Computed values

Task: estimate the DFT-r2SCAN result for Ba2Bi3 (Immm) (-1% biaxial strain in the (001) plane).
Answer: electronic DOS in a window of about ±0.2 eV centered on the Fermi energy 0.410 states/eV per atom, elastic strain energy 2.042 meV atom⁻¹ and mean in-plane stress (negative in compression) -0.868 GPa

Q: What does DFT-PBEsol give for ordered ZnS$_{0.25}$Se$_{0.75}$ (P3m1) (under an applied pressure of 3 GPa)?
A: The average volume per atom is 21 A^3/atom.

Task: estimate the DFT-r2SCAN result for YSc2GaN4 (Cmmm).
Answer: longest Ga bond length in the first coordination shell 2.309 Å

Task: estimate the MACE-MPA-0 (machine-learned potential) result for Zr2VMo (Fm-3m) (remark: not the ground state).
Answer: longitudinal sound speed in the polycrystalline material 4.598 km/s, S-wave velocity of the polycrystalline material 1.740 km/s and Debye temperature from elastic constants 221.6 K

Task: estimate the DFT-PBEsol result for Ta1 Zr5 (P-62m) (lattice fixed to that of Ti$_{5}$Ta).
Answer: mean distance to the closest neighbouring atom 2.840 Å and average distance from the Zr site to its 12 nearest neighbors 2.886 Å

Q: What does DFT-PBEsol give for Cd2 K2 O1 Se2 (C2/m) (+3% isotropic strain within the (010) plane)?
A: The elastic strain energy is 7.023 meV atom⁻¹ and the mean in-plane stress (negative in compression) is 1.465 GPa.

Q: What does DFT-r2SCAN give for Ag2 La2 Si1 Zn1 (P3m1) (lattice fixed to that of La$_{2}$Ag$_{2}$SiSn)?
A: The theoretical E$_{g}$ is 0.0 eV.

Q: What does DFT-r2SCAN give for Be1 Cd1 Mg2 Te4 (Cm)?
A: The low-frequency dielectric constant is 9.

Task: estimate the SevenNet-l3i5+D3(BJ) (machine-learned potential) result for As2 Ba1 Ge1 O8 (C2/m) (-0.5% isotropic strain within the (001) plane).
Answer: average volume per atom 14 A^3/atom

Q: What does r²SCAN+D3(BJ) give for Bi2Te3-type In2Te3 (R-3m) (+2.4% uniaxial strain along [0001], other dimensions held)?
A: The mean distance to the closest neighbouring atom is 2.934 Å, the d$_{min}$(In–first shell) is 2.877 Å and the longest In bond length in the first coordination shell is 3.159 Å.

Task: estimate the DFT-r2SCAN result for C1 Ge3 Si6 Sn2 (Fmm2).
Answer: highest Γ-point phonon frequency of the simulation cell 657.4 cm⁻¹ and mixing energy relative to Si$_{2}$CGe and Si$_{2}$SnGe in the Fmm2 structure 38.46 meV atom⁻¹

Task: estimate the r²SCAN0 result for Pb2Sn2Se2TeS (Cm) (-0.8% uniaxial strain along [010]).
Answer: theoretical E$_{g}$ 1.4 eV